KLi5O3 in Pmma by PBE => calculated density 1.71 g/cm3, E_coh 3.58 eV atom⁻¹
BeClF in Cmc21 by r2SCAN => calculated density 2.04 g/cm3, energy relative to competing phases 3 meV atom⁻¹, E_coh 4.57 eV atom⁻¹
Cs2SnGeBr6 in R3m by r2SCAN+rVV10 => calculated density 4.30 g/cm3, energy relative to competing phases 19 meV atom⁻¹, E_coh 3.09 eV atom⁻¹
O6PaScSr2 in I4/m by r2SCAN => calculated density 6.22 g/cm3, energy relative to competing phases -59 meV atom⁻¹, E_coh 6.73 eV atom⁻¹
BeCs2CuF6 in P21/m by r2SCAN => calculated density 3.74 g/cm3, energy relative to competing phases 67 meV atom⁻¹, E_coh 4.24 eV atom⁻¹
CuMgSn in F-43m by r2SCAN => calculated density 5.82 g/cm3, energy relative to competing phases -33 meV atom⁻¹, E_coh 3.14 eV atom⁻¹, electronic density of states at the Fermi level N(EF) 0.33 per eV per atom
LuNaTe2 in P-3m1 by r2SCAN+rVV10 => calculated density 6.23 g/cm3, energy relative to competing phases 10 meV atom⁻¹, E_coh 4.16 eV atom⁻¹
B4Ca2MoRu3 in P2/m by r2SCAN => calculated density 6.35 g/cm3, energy relative to competing phases 73 meV atom⁻¹, E_coh 5.66 eV atom⁻¹, electronic density of states at the Fermi level N(EF) 0.46 per eV per atom
MnNiAs in Pnma by r2SCAN+rVV10 => calculated density 7.63 g/cm3, E_coh 4.22 eV atom⁻¹, electronic density of states at the Fermi level N(EF) 0.25 per eV per atom
NaY(CO3)2 in P-42m by r2SCAN => calculated density 2.36 g/cm3, energy relative to competing phases 93 meV atom⁻¹, E_coh 5.93 eV atom⁻¹
BBr4K in Ama2 by PBE => calculated density 2.96 g/cm3, energy relative to competing phases -15 meV atom⁻¹, E_coh 3.06 eV atom⁻¹
O6Pt3Zn in Cmmm by r2SCAN => calculated density 11.06 g/cm3, energy relative to competing phases -37 meV atom⁻¹, E_coh 4.41 eV atom⁻¹
KSrMo2O6 in F-43m by r2SCAN+U => calculated density 5.44 g/cm3, energy relative to competing phases 18 meV atom⁻¹
HfPtCu in P4/nmm by r2SCAN => calculated density 14.60 g/cm3, energy relative to competing phases 76 meV atom⁻¹, E_coh 6.06 eV atom⁻¹, electronic density of states at the Fermi level N(EF) 0.48 per eV per atom
B15Mo4Ti in P-6m2 by PBE => calculated density 5.79 g/cm3, energy relative to competing phases 28 meV atom⁻¹, E_coh 6.61 eV atom⁻¹, electronic density of states at the Fermi level N(EF) 0.22 per eV per atom
AsPaRh in P63/mmc, non-spin-polarized by r2SCAN => calculated density 11.62 g/cm3, E_coh 5.93 eV atom⁻¹, electronic density of states at the Fermi level N(EF) 1.239 per eV per atom
KFeTeO6 in P312 by r2SCAN+rVV10 => calculated density 4.10 g/cm3, energy relative to competing phases -8 meV atom⁻¹, E_coh 4.21 eV atom⁻¹
Ag2BiS4Y in R-3m by r2SCAN => calculated density 6.10 g/cm3, energy relative to competing phases 21 meV atom⁻¹, E_coh 3.92 eV atom⁻¹
B4Be2V5 in Immm, non-spin-polarized by r2SCAN => calculated density 5.13 g/cm3, E_coh 5.68 eV atom⁻¹, electronic density of states at the Fermi level N(EF) 0.472 per eV per atom
FeLaO3Sr in R-3m by r2SCAN+U => calculated density 5.14 g/cm3
Li3MgO5P in Pna21 by r2SCAN => calculated density 2.53 g/cm3, energy relative to competing phases 85 meV atom⁻¹, E_coh 4.98 eV atom⁻¹
pyrite-type MnTe2 by r2SCAN => calculated density 6.13 g/cm3, energy relative to competing phases -14 meV atom⁻¹, E_coh 2.99 eV atom⁻¹, electronic density of states at the Fermi level N(EF) 0.02 per eV per atom [measured: density 6.15 g/cm³ (from lattice constant)]
K3Nb5O10 in C2 by r2SCAN => calculated density 4.87 g/cm3, energy relative to competing phases -3 meV atom⁻¹, E_coh 6.07 eV atom⁻¹, electronic density of states at the Fermi level N(EF) 0.31 per eV per atom
HfO2 in P-3m1 by vdW-DF3-opt2 => calculated density 8.34 g/cm3, energy relative to competing phases 299 meV atom⁻¹ [measured: HfO2 (phase not stated): density 10.2 g/cm³]